According to PBEsol, Zr8SiGe3 [P422] has a calculated E_g of 0.00 eV. At the rSCAN level, intermetallic Ti3MoCo2 [Fmm2] shows an average DOS within approximately ±0.2 eV of the Fermi level of 1.224 states/eV per atom. According to HSE12s+SOC, RbCs2AsF6 [Fm-3m] has a lowest Γ-point phonon frequency excluding acoustic modes (imaginary reported as negative) of -115.1 cm⁻¹. Experimentally, unstrained AlSb (sphalerite, F-43m) has a band gap of 1.58 eV (300 K, indirect). At the HSE06 level, AlSb (aluminum antimonide) (-3.6% (001) biaxial strain) shows a calculated E_g of 1.44 eV. According to PBEsol, ZrInSi2 [P4/mmm] has an out-of-plane (c-axis) ρλ product of 8.024 10⁻¹⁶ Ω m². According to PET-MAD-S 1.6 (machine-learned potential), Cu2B2SSe3 [C2] has a volume of 16.2 Å³/atom. At the r2SCAN+SOC level, intermetallic AuCu4 [I4/m] shows an average DOS within approximately ±0.2 eV of the Fermi level of 0.285 states/eV per atom. At the PET-OMat-S (machine-learned potential) level, SnHgLi2SeTe3 [Cm] (uniaxial strain ε = +0.8% along [010]) shows a strain energy E_s of 0.240 meV atom⁻¹ and a σ (uniaxial, tension positive) of 0.292 GPa. According to r2SCAN, Ti3TaN2 (titanium tantalum nitride) [Imm2] has a direction-averaged Drude plasma frequency of 3.286 eV and a directionally averaged resistivity–mean free path product of 15.39 10⁻¹⁶ Ω m². At the r2SCAN level, Pt2Ir2Pb4C3N [Fmmm] shows a formation energy of 0.63 eV atom⁻¹. At the r2SCAN0 level, InSbS4 [P2/m] (uniaxial strain ε = -1.5% along [010]) shows a calculated E_g of 1.96 eV. At the r2SCANh level, COS [R3m] (external pressure of 1.5 GPa) shows a calculated minimum vertical band gap of 5.919 eV.